Computed values

Mo (Im$\bar{3}$m), sulfur atoms randomly occupying molybdenum lattice sites, defect-to-lattice-site ratio 12.0:100
functional: GGA-PBEsol
closest S···S contact: 2.86 Å
minimum interatomic distance r$_{min}$ for S-Mo pairs: 2.36 Å
closest Mo···Mo contact: 2.44 Å